Simulation summary

Calculations on an O vacancy–H complex near the amorphous Al₂O₃/bixbyite In₂O₃(001) interface (0.1 Å into the a-Al₂O₃ from interface 1) with HSE06 hybrid DFT (remark: one site in one model; shallow levels aren't counted; the passivant doesn't stay bonded at the defect) yield a charge state of lowest formation energy with E_F at the VBM of In₂O₃ in the bixbyite structure of 3 e and an energetically favored defect charge for a Fermi energy at the bottom of the bixbyite In₂O₃ conduction band of 1 e.